Computed values

Formula, Case, Method, Remark, Work function after adsorption [eV]
"bare NiSi (010) substrate (Pnma axes, b < a, c)", "intact adsorbed Si2Cl6, surface concentration Γ = 0.89 nm⁻²", r2SCAN on r2SCAN+rVV10 geometries, "the thin slab distorts; the surface is metastable, as it has a lower form; at best metastable, as a reacted form is lower", 4.24